crystal & symmetry & functional & diffusion Monte Carlo cohesive energy [eV per atom] \\
\hline
orthorhombic As1 Li4 N3 & No. 73 & diffusion Monte Carlo on cohesion (with LDA's fixed nodes) & 3.58 \\
kotoite-type magnesium orthoborate & - & diffusion Monte Carlo on cohesion (with LDA's fixed nodes) & 5.94 \\